DFT results

We ran r2SCAN+rVV10 on the reaction P=O + H2 → P(H)-OH of one molecule with one P=O bond in phosphosilicate glass with one P to eight Si (modelled as Si32P4O74) (at one 1.45 Å bond picked for a low transition state, with the attacked P bonded to 4 O, and the double bond's O to 1 P, with the molecule beside it, before it reacts) (remark: the glass is a bond-switching model) and found that its Bader charge of the attacked P is 3.79 e, its Bader charge of the double bond's O is -1.47 e, its Bader charge of the molecule's attacking H is -0.09 e and its Bader charge of the transferred H is 0.10 e.